Crystal & Symmetry & Theory & Result \\
\hline
V$_3$Mn$_2$Rh & P4/mmm & r²SCAN & mean Bader basin volume (V) 11.1 Å³; mean Bader basin volume (Mn) 14.6 Å³; mean Bader basin volume (Rh) 18.6 Å³ \\
CdP2O6 & P212121 & HSE & theoretical least direct gap 5.81 eV; theoretical band gap with spin-orbit coupling 5.79 eV \\
Ba$_2$PaSb$_3$ & C2/m & r²SCAN+rVV10 & volume 37.8 Å³/atom \\
Na$_2$CoCuH$_6$ & P$\bar{3}$m1 & r²SCAN & formation energy -0.21 eV/atom \\
Sc$_4$FeSb & C2/c & r²SCAN & mean Bader charge (Sc) 1.17 e; mean Bader charge (Fe) -2.47 e; mean Bader charge (Sb) -2.21 e \\
Mn5SnCl12 & C2/m & r²SCAN+U+rVV10 & hole mass within layers 5.6 m_e; hole density of states mass 7.2 m_e; effective density of valence states at 300 K 4.8e+20 per cm³; distance to the next valence band of its spin 0.51 eV; distance to the valence top of the other spin 0.08 eV \\
Na$_3$MnIn$_3$S$_8$ & R$\bar{3}$m & r²SCAN shifted to the HSE06 gap & refractive index at 589 nm (across c) 3.27; refractive index at 589 nm (along c) 2.52 \\
Hf$_3$O$_3$N$_2$ & Cm & r²SCAN shifted to the HSE06 gap & onset of direct absorption at 1 per μm 4.80 eV; theoretical onset above band gap 0.25 eV; onset of direct absorption at 10 per μm 4.89 eV; direct absorption at 589 nm 0.00 per μm; efficiency of an ideal solar cell 0.5 μm thick by direct absorption 0.0 % \\
In$_2$Ga$_9$Sn & P4/mmm & r²SCAN & interband ε2 (0.5 eV) 171; interband ε2 (0.75 eV) 54; interband ε2 (1 eV) 32; interband ε2 (1.25 eV) 29; interband ε2 (1.5 eV) 35; interband ε2 (2 eV) 19 \\
Li$_3$PrBi$_2$ & P$\bar{3}$m1 & r²SCAN & plasma frequency 0.53 eV; rms Fermi velocity 3.15 ×10⁵ m/s; resistivity times mean free path 594 ×10⁻¹⁶ Ω m²; lowest plasma frequency 0.42 eV; highest plasma frequency 0.70 eV; resistivity times mean free path along best axis 406 ×10⁻¹⁶ Ω m² \\
SrCu3Ga & Imma & r²SCAN & field gradient Vzz (Sr) -3.00 ×10²¹ V/m²; field gradient's asymmetry (Sr) 0.71; quadrupole coupling size (Sr) 22.1 MHz; highest NQR line (Sr) 3.53 MHz; field gradient Vzz (Ga) 6.28 ×10²¹ V/m²; field gradient's asymmetry (Ga) 0.53 \\
Sr$_2$Au$_4$InSi$_3$ & P$\bar{4}$m2 & r²SCAN & formation energy -0.52 eV/atom \\
Pr$_2$ZnGeO$_6$ & R$\bar{3}$ & r²SCAN & volume 11.7 Å³/atom \\
Tb2NiMnO6 & P21/c & r²SCAN+U & bulk modulus 196 GPa \\
Rh5BeGa4 & P4/mmm & r²SCAN & unscreened plasma energy of free electrons 4.71 eV; least unscreened plasma energy over polarisations 4.41 eV; lowest plasmon 20.06 eV; sunlight absorbed by an opaque piece 47 %; daylight through a 10 nm film 26 %; width of hyperbolic range 0.00 eV \\
Rb$_3$Gd(PO$_4$)$_2$ & P$\bar{3}$m1 & r²SCAN & site moments (Gd) 6.86 μB \\